Calculated properties

* reaction RuCp2* + O* → Ru(Cp)* + cyclo[CH(O)CHCHCHCH]* on Ru(10-11): harmonic transition-state theory on RPBE//rev-vdW-DF2 (remark: the path may rise further; only an estimate, as no saddle converged) log10 of the forward rate constant in s⁻¹ (200 °C, per site at unit coverages) -3.4, log10 of the forward rate constant in s⁻¹ (300 °C, per site at unit coverages) -0.6, log10 of the forward rate constant in s⁻¹ (400 °C, per site at unit coverages) 1.3, log10 of the backward rate constant in s⁻¹ (300 °C, per site at unit coverages) -10.3
* reaction Mo(CH2CHCH2)Cp(CO)2* → Mo(CH2CHCH)Cp(CO)2* + H* on Mo(110) precovered with 1.1 (Cp) per nm², 1.75 nm² cell: harmonic transition-state theory on r2SCAN+rVV10//rev-vdW-DF2 (remark: the same calculation in rev-vdW-DF2 missed its lab check on clean surfaces' barriers; it may split as it lands; may be too fast, as any rise to the separated fragments isn't counted) log10 of the forward rate constant in s⁻¹ (200 °C) 8.0, log10 of the forward rate constant in s⁻¹ (300 °C) 9.0, log10 of the forward rate constant in s⁻¹ (400 °C) 9.6